1. orthorhombic Ag$_{3}$Sn, (100) slab, 4.8 Å film: DFT (LDA) density of states within about 0.2 eV of the Fermi level 0.495 states/eV per atom